Simulation summary

1. Ti₃Hf₃C₄ (#156): r2SCAN (remark: doubtful: it includes the strain energy of another functional's geometry) formation energy -0.85 eV/atom
2. Cu₃CdS₄ (#38): PBEsol formation energy -0.21 eV/atom